Relaxed structures from a DFT study of Bi on As's site at the As core of the Lomer edge dislocation in GaAs (F-43m)

They can include metastable forms and reference structures, such as a clean host or a free molecule. Learned potentials proposed many of the starting structures, and made any amorphous part.

The defect in the dipole's cell (As279BiGa280, charge -2), relaxed in r2SCAN:
560
Lattice="19.9079 -20.1493 -2.0116 19.9108 20.1493 1.9971 0 0 16.0337" pbc="T T T"
Ga 19.953 -17.999 -0.009
As 22.048 -16.565 -0.01
As 18.093 -16.487 -0.005
Ga 24.433 -12.294 -0.011
Ga 20.451 -12.24 -0.008
Ga 16.547 -12.142 -0.007
Ga 12.632 -11.981 -0.005
As 26.506 -10.903 -0.012
As 18.534 -10.753 -0.008
As 22.461 -10.808 -0.008
As 10.616 -10.675 -0.004
As 14.639 -10.678 -0.006
Ga 8.635 -6.675 -0.003
Ga 12.598 -6.675 -0.005
Ga 16.496 -6.563 -0.006
Ga 20.36 -6.474 -0.008
Ga 24.354 -6.466 -0.01
Ga 28.353 -6.476 -0.011
Ga 32.703 -6.479 -0.012
As 10.616 -5.363 -0.004
As 6.731 -5.223 -0.003
As 14.502 -5.224 -0.005
As 18.35 -5.035 -0.007
As 22.301 -5.023 -0.009
As 26.316 -4.978 -0.008
As 34.737 -4.978 -0.015
Bi 30.529 -4.818 -0.009
Ga 9.4 -1.238 -0.004
Ga 11.835 -1.239 -0.004
Ga 5.556 -0.82 -0.002
Ga 15.679 -0.82 -0.006
Ga 1.544 -0.735 0
Ga 19.691 -0.736 -0.008
Ga 23.732 -0.693 -0.006
Ga 37.323 -0.691 -0.016
Ga 27.777 -0.614 -0.011
Ga 33.273 -0.613 -0.011
As 19.56 -19.399 1.995
Ga 18.309 -15.079 1.999
Ga 22.26 -15.143 1.994
As 20.342 -13.658 1.998
As 24.346 -13.745 1.994
As 16.478 -13.517 1.997
Ga 18.533 -9.359 1.997
Ga 22.462 -9.363 1.997
Ga 26.491 -9.428 2.005
Ga 10.616 -9.332 2
Ga 14.629 -9.333 1.998
As 8.607 -8.017 2.001
As 12.625 -8.017 1.999
As 16.579 -7.932 1.998
As 20.472 -7.899 1.996
As 24.468 -7.932 1.994
As 28.482 -7.923 2.01
Ga 10.617 -4.03 2
Ga 6.845 -3.862 2.001
Ga 14.389 -3.862 1.999
Ga 18.163 -3.621 1.998
Ga 22.131 -3.59 1.996
Ga 26.226 -3.517 2.003
Ga 34.826 -3.516 1.997
As 8.793 -2.513 2
As 12.441 -2.514 2.001
As 5.123 -2.213 2.002
As 16.111 -2.213 1.999
As 20.047 -2.141 1.997
As 24.058 -2.115 1.999
As 36.996 -2.113 1.988
As 28.188 -1.972 2.021
As 32.865 -1.971 2.021
Ga 8.187 1.909 2.001
Ga 13.049 1.909 1.999
Ga 4.059 2.101 2.004
Ga 17.176 2.101 1.997
Ga 21.191 2.149 1.998
Ga 25.1 2.225 1.994
Ga 35.953 2.225 1.991
Ga 28.791 2.673 1.997
Ga 32.26 2.673 1.99
As 10.617 3.102 2
As 6.245 3.466 2.002
As 14.99 3.466 1.999
As 19.096 3.584 2
As 23.05 3.662 1.998
As 26.767 3.932 1.997
As 34.284 3.931 1.992
As 30.526 4.274 1.994
Ga 8.6 7.709 2
Ga 12.637 7.709 2
Ga 16.712 7.855 2
Ga 20.692 7.91 1.996
Ga 24.595 8.008 1.997
Ga 28.511 8.168 1.994
As 10.618 9.226 2
As 14.638 9.245 2.001
As 18.682 9.342 1.997
As 22.609 9.398 1.996
As 26.504 9.471 1.995
Ga 24.649 13.587 1.995
Ga 16.791 13.684 1.999
Ga 20.784 13.676 1.997
As 18.844 15.127 1.998
As 22.795 15.115 1.996
Ga 30.528 -3.214 2.165
Ga 19.953 -18 4
As 22.047 -16.566 3.998
As 18.093 -16.488 4.003
Ga 24.429 -12.297 4.003
Ga 20.451 -12.24 4.002
Ga 16.547 -12.141 4.001
Ga 12.632 -11.979 4.003
As 26.503 -10.909 4.007
As 18.534 -10.752 4.001
As 22.461 -10.808 4.002
As 10.616 -10.673 4.004
As 14.639 -10.677 4.003
Ga 8.633 -6.675 4.005
Ga 12.6 -6.675 4.003
Ga 16.502 -6.562 4.002
Ga 20.376 -6.473 4
Ga 24.391 -6.468 3.997
Ga 28.482 -6.396 4
Ga 32.571 -6.396 4
As 10.616 -5.363 4.004
As 6.727 -5.224 4.005
As 14.506 -5.224 4.003
As 18.359 -5.036 4.002
As 22.325 -5.025 3.999
As 26.367 -4.98 4.003
As 34.686 -4.98 3.996
As 30.527 -4.88 4.034
Ga 9.4 -1.238 4.005
Ga 11.834 -1.239 4.005
Ga 5.555 -0.821 4.006
Ga 15.679 -0.821 4.003
Ga 1.544 -0.737 4.009
Ga 19.69 -0.737 4.002
Ga 23.727 -0.695 4.004
Ga 37.327 -0.694 3.993
Ga 27.761 -0.596 4.014
Ga 33.291 -0.594 4.015
As 7.752 0.528 4.005
As 13.482 0.528 4.004
As 3.683 0.698 4.008
As 17.552 0.698 4.001
As 21.583 0.749 4.003
As 25.591 0.853 4.006
As 35.464 0.853 4.003
As 29.279 1.34 4.004
As 31.773 1.341 3.999
Ga 10.618 4.628 4.005
Ga 6.406 4.908 4.007
Ga 14.83 4.908 4.004
Ga 18.884 5.006 4.004
Ga 22.833 5.071 4.001
Ga 26.678 5.303 4.001
Ga 34.374 5.303 3.995
Ga 30.527 5.572 3.998
As 8.585 6.206 4.006
As 12.651 6.205 4.005
As 16.798 6.403 4.005
As 20.801 6.492 4.001
As 24.663 6.633 4.001
As 28.517 6.836 3.998
As 32.536 6.836 3.997
Ga 10.618 10.735 4.001
Ga 14.653 10.72 4.019
Ga 18.682 10.787 4.002
Ga 22.61 10.791 4.001
Ga 26.515 10.816 3.999
As 12.661 12.225 4.022
As 16.676 12.218 4.002
As 24.564 12.218 3.999
As 20.671 12.251 4.001
Ga 22.982 16.528 4.001
Ga 19.014 16.56 4.004
As 21.098 18.008 4.001
As 19.556 -19.4 6.003
Ga 18.308 -15.079 6.006
Ga 22.259 -15.145 6.004
As 20.341 -13.66 6.006
As 24.344 -13.748 6.005
As 16.479 -13.516 6.006
Ga 18.536 -9.358 6.005
Ga 22.467 -9.361 6.005
Ga 26.506 -9.408 6.004
Ga 10.616 -9.332 6.009
Ga 14.63 -9.332 6.007
As 8.606 -8.017 6.01
As 12.626 -8.016 6.008
As 16.581 -7.932 6.007
As 20.477 -7.898 6.005
As 24.475 -7.929 6.003
As 28.507 -7.893 6.004
Ga 10.617 -4.031 6.009
Ga 6.844 -3.862 6.01
Ga 14.39 -3.863 6.007
Ga 18.166 -3.622 6.006
Ga 22.137 -3.593 6.003
Ga 26.234 -3.515 6.005
Ga 34.819 -3.514 5.999
Ga 30.527 -3.369 6.011
As 8.793 -2.514 6.008
As 12.441 -2.515 6.009
As 5.121 -2.213 6.01
As 16.113 -2.214 6.007
As 20.051 -2.143 6.005
As 24.062 -2.117 6.007
As 36.991 -2.115 5.997
As 28.214 -2.004 6.001
As 32.838 -2.004 6.001
Ga 8.187 1.908 6.01
Ga 13.049 1.908 6.008
Ga 4.058 2.1 6.012
Ga 17.177 2.101 6.006
Ga 21.191 2.148 6.008
Ga 25.101 2.226 6.009
Ga 35.952 2.226 6.007
Ga 28.792 2.677 6.008
Ga 32.26 2.677 6.001
As 10.616 3.1 6.009
As 6.245 3.465 6.01
As 14.99 3.465 6.007
As 19.097 3.583 6.009
As 23.05 3.662 6.005
As 26.768 3.934 6.005
As 34.285 3.933 6
As 30.526 4.277 6.005
Ga 8.603 7.71 6.01
Ga 12.634 7.71 6.01
Ga 16.715 7.851 6.013
Ga 20.692 7.91 6.006
Ga 24.595 8.009 6.005
Ga 28.511 8.17 6.002
As 10.618 9.232 6.01
As 14.641 9.239 6.02
As 18.682 9.341 6.007
As 22.608 9.398 6.006
As 26.503 9.472 6.003
Ga 24.642 13.588 6.003
Ga 16.754 13.681 6.006
Ga 20.768 13.677 6.005
As 18.819 15.125 6.006
As 22.785 15.113 6.004
Ga 19.952 -18.001 8.007
As 22.046 -16.568 8.006
As 18.092 -16.488 8.009
Ga 24.434 -12.292 8.006
Ga 20.452 -12.239 8.009
Ga 16.548 -12.14 8.01
Ga 12.632 -11.979 8.013
As 26.51 -10.901 8.004
As 18.536 -10.752 8.009
As 22.463 -10.807 8.009
As 10.616 -10.673 8.013
As 14.64 -10.677 8.012
Ga 8.633 -6.675 8.014
Ga 12.6 -6.674 8.012
Ga 16.503 -6.562 8.011
Ga 20.378 -6.473 8.009
Ga 24.394 -6.466 8.007
Ga 28.487 -6.389 8.006
Ga 32.567 -6.39 8.005
As 10.616 -5.363 8.013
As 6.727 -5.224 8.014
As 14.506 -5.224 8.012
As 18.361 -5.036 8.01
As 22.327 -5.026 8.008
As 26.369 -4.977 8.009
As 34.684 -4.976 8.002
As 30.527 -4.864 8.006
Ga 9.4 -1.239 8.013
Ga 11.835 -1.24 8.013
Ga 5.554 -0.822 8.014
Ga 15.68 -0.821 8.011
Ga 1.541 -0.738 8.016
Ga 19.693 -0.738 8.009
Ga 23.734 -0.694 8.011
Ga 37.32 -0.693 8.001
Ga 27.788 -0.624 8.006
Ga 33.262 -0.623 8.006
As 7.752 0.527 8.014
As 13.482 0.527 8.012
As 3.681 0.697 8.016
As 17.553 0.697 8.009
As 21.588 0.747 8.011
As 25.606 0.845 8.007
As 35.449 0.845 8.004
As 29.279 1.335 8.009
As 31.771 1.335 8.003
Ga 10.618 4.626 8.013
Ga 6.406 4.907 8.015
Ga 14.83 4.907 8.012
Ga 18.885 5.004 8.013
Ga 22.835 5.07 8.009
Ga 26.679 5.305 8.009
Ga 34.374 5.305 8.003
Ga 30.527 5.578 8.006
As 8.585 6.205 8.014
As 12.65 6.204 8.014
As 16.799 6.4 8.016
As 20.802 6.49 8.009
As 24.663 6.634 8.009
As 28.516 6.839 8.007
As 32.537 6.839 8.005
Ga 10.618 10.741 8.014
Ga 14.639 10.74 8.017
Ga 18.677 10.788 8.01
Ga 22.608 10.792 8.009
Ga 26.514 10.817 8.007
As 16.669 12.221 8.012
As 24.562 12.218 8.008
As 12.638 12.255 8.015
As 20.667 12.251 8.009
Ga 22.979 16.527 8.008
Ga 19.008 16.557 8.011
As 21.094 18.006 8.01
As 19.559 -19.4 10.012
Ga 18.309 -15.079 10.013
Ga 22.259 -15.145 10.009
As 20.342 -13.659 10.013
As 24.345 -13.748 10.007
As 16.478 -13.517 10.013
Ga 18.536 -9.358 10.014
Ga 22.466 -9.362 10.013
Ga 26.505 -9.409 10.005
Ga 10.616 -9.332 10.018
Ga 14.63 -9.332 10.016
As 8.606 -8.017 10.018
As 12.626 -8.016 10.016
As 16.581 -7.932 10.015
As 20.477 -7.899 10.014
As 24.474 -7.93 10.011
As 28.507 -7.894 10.007
Ga 10.617 -4.031 10.017
Ga 6.844 -3.862 10.018
Ga 14.39 -3.863 10.016
Ga 18.166 -3.622 10.014
Ga 22.137 -3.593 10.012
Ga 26.234 -3.515 10.013
Ga 34.819 -3.513 10.006
Ga 30.527 -3.369 10.001
As 8.793 -2.513 10.017
As 12.441 -2.515 10.017
As 5.121 -2.214 10.019
As 16.113 -2.214 10.015
As 20.051 -2.143 10.013
As 24.062 -2.117 10.015
As 36.991 -2.115 10.004
As 28.214 -2.004 10.01
As 32.837 -2.004 10.01
Ga 8.187 1.908 10.018
Ga 13.049 1.907 10.016
Ga 4.058 2.1 10.02
Ga 17.177 2.1 10.013
Ga 21.192 2.147 10.014
Ga 25.102 2.225 10.005
Ga 35.952 2.226 10.002
Ga 28.792 2.677 10.011
Ga 32.259 2.677 10.004
As 10.616 3.099 10.017
As 6.245 3.465 10.018
As 14.99 3.464 10.015
As 19.098 3.581 10.016
As 23.051 3.661 10.012
As 26.768 3.933 10.011
As 34.284 3.932 10.006
As 30.526 4.277 10.007
Ga 8.604 7.711 10.017
Ga 12.633 7.711 10.017
Ga 16.71 7.856 10.017
Ga 20.691 7.911 10.013
Ga 24.594 8.009 10.014
Ga 28.511 8.171 10.012
As 10.618 9.233 10.017
As 14.634 9.247 10.018
As 18.68 9.342 10.014
As 22.607 9.398 10.013
As 26.503 9.472 10.012
Ga 24.641 13.588 10.012
Ga 16.751 13.684 10.016
Ga 20.766 13.676 10.014
As 18.818 15.124 10.015
As 22.783 15.113 10.013
Ga 19.953 -17.999 12.016
As 22.047 -16.565 12.014
As 18.093 -16.487 12.017
Ga 24.429 -12.297 12.01
Ga 20.451 -12.24 12.017
Ga 16.547 -12.142 12.018
Ga 12.632 -11.981 12.02
As 26.503 -10.91 12.003
As 18.534 -10.753 12.017
As 22.461 -10.808 12.016
As 10.616 -10.675 12.021
As 14.639 -10.678 12.019
Ga 8.633 -6.675 12.022
Ga 12.6 -6.674 12.02
Ga 16.502 -6.562 12.019
Ga 20.376 -6.473 12.018
Ga 24.391 -6.469 12.016
Ga 28.482 -6.396 12.011
Ga 32.572 -6.396 12.011
As 10.616 -5.363 12.021
As 6.727 -5.223 12.022
As 14.506 -5.224 12.02
As 18.359 -5.036 12.019
As 22.325 -5.025 12.016
As 26.367 -4.981 12.015
As 34.686 -4.98 12.007
As 30.527 -4.879 11.978
Ga 9.4 -1.239 12.021
Ga 11.834 -1.239 12.021
Ga 5.555 -0.821 12.023
Ga 15.679 -0.821 12.019
Ga 1.544 -0.737 12.024
Ga 19.691 -0.737 12.017
Ga 23.727 -0.696 12.018
Ga 37.327 -0.694 12.008
Ga 27.761 -0.596 11.998
Ga 33.29 -0.594 11.997
As 7.752 0.528 12.022
As 13.482 0.527 12.02
As 3.683 0.698 12.024
As 17.552 0.698 12.017
As 21.584 0.749 12.019
As 25.591 0.852 12.009
As 35.463 0.853 12.006
As 29.279 1.34 12.013
As 31.772 1.34 12.007
Ga 10.618 4.626 12.021
Ga 6.406 4.907 12.022
Ga 14.829 4.907 12.019
Ga 18.886 5.003 12.019
Ga 22.834 5.071 12.015
Ga 26.678 5.303 12.016
Ga 34.374 5.303 12.011
Ga 30.527 5.572 12.014
As 8.585 6.205 12.02
As 12.65 6.205 12.02
As 16.8 6.4 12.018
As 20.801 6.491 12.016
As 24.663 6.633 12.017
As 28.517 6.835 12.015
As 32.536 6.836 12.013
Ga 10.618 10.741 12.02
Ga 14.639 10.74 12.019
Ga 18.678 10.788 12.018
Ga 22.608 10.792 12.018
Ga 26.514 10.817 12.016
As 16.67 12.22 12.019
As 24.562 12.218 12.016
As 12.637 12.255 12.019
As 20.667 12.251 12.018
Ga 22.979 16.527 12.017
Ga 19.008 16.557 12.019
As 21.094 18.006 12.018
Ga 30.527 -3.216 13.849
As 19.559 -19.399 14.02
Ga 18.308 -15.08 14.023
Ga 22.26 -15.143 14.019
As 20.341 -13.66 14.022
As 24.346 -13.745 14.017
As 16.478 -13.518 14.022
Ga 18.533 -9.359 14.021
Ga 22.462 -9.363 14.02
Ga 26.491 -9.428 14.004
Ga 10.616 -9.333 14.025
Ga 14.628 -9.333 14.023
As 8.607 -8.017 14.026
As 12.625 -8.017 14.024
As 16.579 -7.932 14.023
As 20.472 -7.899 14.021
As 24.468 -7.932 14.02
As 28.483 -7.923 14.001
Ga 10.617 -4.03 14.025
Ga 6.845 -3.862 14.026
Ga 14.389 -3.862 14.024
Ga 18.163 -3.621 14.022
Ga 22.131 -3.59 14.019
Ga 26.226 -3.517 14.015
Ga 34.826 -3.516 14.008
As 8.793 -2.513 14.025
As 12.441 -2.514 14.025
As 5.123 -2.212 14.027
As 16.111 -2.213 14.024
As 20.047 -2.141 14.021
As 24.057 -2.115 14.023
As 36.995 -2.113 14.013
As 28.187 -1.972 13.991
As 32.864 -1.971 13.99
Ga 8.187 1.908 14.026
Ga 13.049 1.908 14.024
Ga 4.059 2.101 14.028
Ga 17.177 2.101 14.022
Ga 21.192 2.149 14.024
Ga 25.101 2.225 14.02
Ga 35.953 2.224 14.018
Ga 28.791 2.673 14.022
Ga 32.26 2.673 14.015
As 10.617 3.1 14.025
As 6.245 3.466 14.026
As 14.99 3.465 14.023
As 19.097 3.583 14.025
As 23.05 3.662 14.019
As 26.768 3.932 14.02
As 34.284 3.93 14.015
As 30.526 4.273 14.018
Ga 8.603 7.71 14.024
Ga 12.634 7.709 14.024
Ga 16.715 7.851 14.02
Ga 20.693 7.909 14.021
Ga 24.595 8.008 14.021
Ga 28.511 8.168 14.019
As 10.618 9.232 14.024
As 14.641 9.239 14.016
As 18.682 9.341 14.021
As 22.609 9.397 14.021
As 26.504 9.471 14.02
Ga 24.642 13.588 14.02
Ga 16.754 13.681 14.025
Ga 20.768 13.677 14.023
As 18.819 15.125 14.024
As 22.784 15.114 14.021
As 7.753 0.529 16.031
As 13.482 0.528 16.029
As 3.683 0.699 16.033
As 17.552 0.699 16.026
As 21.586 0.749 16.028
As 25.598 0.851 16.024
As 35.457 0.851 16.021
As 29.28 1.336 16.026
As 31.769 1.335 16.019
Ga 10.618 4.627 16.029
Ga 6.406 4.908 16.03
Ga 14.83 4.908 16.028
Ga 18.884 5.005 16.029
Ga 22.835 5.069 16.025
Ga 26.679 5.302 16.025
Ga 34.374 5.301 16.02
Ga 30.527 5.571 16.023
As 8.584 6.206 16.029
As 12.651 6.205 16.028
As 16.798 6.404 16.028
As 20.802 6.49 16.025
As 24.664 6.632 16.026
As 28.517 6.835 16.023
As 32.536 6.835 16.022
Ga 10.618 10.734 16.033
Ga 14.653 10.72 16.017
Ga 18.681 10.787 16.026
Ga 22.61 10.791 16.025
Ga 26.515 10.816 16.024
As 12.662 12.225 16.012
As 16.675 12.218 16.028
As 24.565 12.218 16.024
As 20.671 12.251 16.026
Ga 22.982 16.528 16.025
Ga 19.014 16.56 16.026
As 21.098 18.008 16.026
